First-principles data

r2SCAN molecular dynamics predicts that the recoil ejection of Hf from the surface of (001) face of monoclinic HfO<sub>2</sub>, reconstructed while bare and then modified by O-to-S exchange at 0.9 per nm² (Hf given momentum along the outward surface normal, 5 Hf-O and 1 Hf-S bonds to the rest of the surface, Δz = 0.88 Å below the highest atom, 1.06 nm² cell, 0 K) (remark: not checked against measurements; may be off, as the trajectory didn't conserve energy well) has an outward kinetic energy left to the HfO2 once it has escaped (estimated after a recoil of 15.38 eV) of 0.53 eV.